r2SCAN+rVV10 run on unpassivated GaAs(110) surface, etch step (*As)(*Br)GaBr2 → the surface without it + GaBr3(g) (GaBr3 leaving; once the site has reacted with 3 Br2), 1.35 nm² cell finished: change in supercell dipole along the outward surface normal, from the pre-reaction surface to the post-reaction surface free of gaseous products = 0.38 e Å